PBEsol run on C40 TaSi2 [P6422], (0001) surface, 6.6 Å film finished: mean distance to the nearest neighbour = 2.588 Å, distance between the film's outermost nuclei = 4.513 Å, shortest distance between two atoms = 2.539 Å
PBE run on stannous fluoride (SnF2) [P41212, tetragonal], (001) surface plane, d_slab = 8.5 Å finished: mean distance to the nearest neighbour = 2.109 Å, distance between the film's outermost nuclei = 7.024 Å, shortest distance between two atoms = 2.107 Å
PBE run on cubic strontium fluoride (111) surface, d_slab = 10.1 Å finished: mean distance to the nearest neighbour = 2.522 Å, distance between the film's outermost nuclei = 8.406 Å, shortest distance between two atoms = 2.518 Å
PBEsol run on B4N3P (11-20) surface [P3m1, trigonal], d_slab = 6.7 Å finished: mean distance to the nearest neighbour = 1.558 Å, distance between the film's outermost nuclei = 6.687 Å, shortest distance between two atoms = 1.414 Å
r2SCAN run on greenockite (cadmium sulfide), (10-10) surface plane, d_slab = 14.3 Å finished: mean distance to the nearest neighbour = 2.503 Å, distance between the film's outermost nuclei = 12.45 Å, shortest distance between two atoms = 2.420 Å
PBEsol run on molybdenum (Mo), (111)-oriented slab, approximately 8 Å thick, with Nb on the outermost Mo sites finished: mean distance to the nearest neighbour = 2.603 Å, height between the outermost atoms = 6.928 Å, distance from a replaced site to the nearest atom of the rest of the film = 2.569 Å
PBEsol run on Si9C (11-20) surface [R3m, rhombohedral], d_slab = 5.5 Å finished: mean distance to the nearest neighbour = 2.207 Å, distance between the film's outermost nuclei = 4.581 Å, shortest distance between two atoms = 1.608 Å
PBE+D3(BJ) run on magnesium zinc chloride Mg2ZnCl6 [C2/m, monoclinic], freestanding sheet, 2L finished: mean distance to the nearest neighbour = 2.482 Å, height between the outermost atoms = 8.663 Å, mean spacing of the layers = 5.894 Å
PBEsol run on Ti2N2O (010) surface [Cmc21, orthorhombic], d_slab = 12.0 Å finished: mean distance to the nearest neighbour = 1.818 Å, distance between the film's outermost nuclei = 11.70 Å, shortest distance between two atoms = 1.750 Å
PBE run on niobium arsenide (NbAs) [I41md, tetragonal], (100) surface plane, d_slab = 6.9 Å finished: mean distance to the nearest neighbour = 2.568 Å, distance between the film's outermost nuclei = 5.640 Å, shortest distance between two atoms = 2.486 Å
PBEsol run on MoGeSi (110) surface [I4mm, tetragonal], d_slab = 9.2 Å finished: mean distance to the nearest neighbour = 2.553 Å, distance between the film's outermost nuclei = 7.092 Å, shortest distance between two atoms = 2.502 Å
r2SCAN run on hexagonal close-packed strontium (10-10) surface, d_slab = 3.6 Å finished: mean distance to the nearest neighbour = 4.236 Å, distance between the film's outermost nuclei = 0.711 Å, shortest distance between two atoms = 4.236 Å
r2SCAN run on cubic rubidium selenide (110) surface, d_slab = 11.5 Å finished: mean distance to the nearest neighbour = 3.405 Å, distance between the film's outermost nuclei = 8.529 Å, shortest distance between two atoms = 3.382 Å
PBEsol run on yttrium aluminum nitride YAl2N3 [Cmc21, orthorhombic], (110) surface plane, d_slab = 15.0 Å finished: mean distance to the nearest neighbour = 1.928 Å, distance between the film's outermost nuclei = 13.51 Å, shortest distance between two atoms = 1.814 Å
r2SCAN run on LaBC [I4mm], (100) surface, 9.9 Å film finished: mean distance to the nearest neighbour = 1.804 Å, distance between the film's outermost nuclei = 7.702 Å, shortest distance between two atoms = 1.386 Å
PBEsol run on rutile titanium dioxide (100) surface, d_slab = 13.8 Å finished: mean distance to the nearest neighbour = 1.870 Å, distance between the film's outermost nuclei = 13.42 Å, shortest distance between two atoms = 1.830 Å
PBEsol run on strontium zinc antimonide SrZn2Sb2 [P-3m1, trigonal], (10-11) surface plane, d_slab = 10.4 Å finished: mean distance to the nearest neighbour = 2.763 Å, distance between the film's outermost nuclei = 10.22 Å, shortest distance between two atoms = 2.572 Å
PBEsol run on tantalum pentoxide (Ta2O5) [Pmmn, orthorhombic], (010) surface plane, d_slab = 19.5 Å finished: mean distance to the nearest neighbour = 1.921 Å, distance between the film's outermost nuclei = 17.46 Å, shortest distance between two atoms = 1.872 Å
PBEsol run on intermetallic SrZn2Ag (110) surface [P4/mmm, tetragonal], d_slab = 9.7 Å finished: mean distance to the nearest neighbour = 2.789 Å, distance between the film's outermost nuclei = 8.279 Å, shortest distance between two atoms = 2.513 Å
PBE run on ordered Hf0.5Ti0.5O2 (010) surface [P21/m, monoclinic], d_slab = 5.5 Å finished: mean distance to the nearest neighbour = 1.869 Å, distance between the film's outermost nuclei = 4.825 Å, shortest distance between two atoms = 1.791 Å
PBE run on intermetallic TiTaAl4 (010) surface [Amm2, orthorhombic], d_slab = 5.9 Å finished: mean distance to the nearest neighbour = 2.760 Å, distance between the film's outermost nuclei = 4.140 Å, shortest distance between two atoms = 2.697 Å
PBEsol run on alpha′-Ag3In (111) surface, d_slab = 7.2 Å finished: mean distance to the nearest neighbour = 2.905 Å, distance between the film's outermost nuclei = 5.169 Å, shortest distance between two atoms = 2.898 Å
r2SCAN run on scandium yttrium aluminum oxide ScY2AlO6 [P-6m2, hexagonal], (11-20) surface plane, d_slab = 5.3 Å finished: mean distance to the nearest neighbour = 1.962 Å, distance between the film's outermost nuclei = 3.625 Å, shortest distance between two atoms = 1.761 Å
LDA run on InGa2SbAs2 (11-20) surface [P3m1, trigonal], d_slab = 6.3 Å finished: mean distance to the nearest neighbour = 2.493 Å, distance between the film's outermost nuclei = 4.838 Å, shortest distance between two atoms = 2.405 Å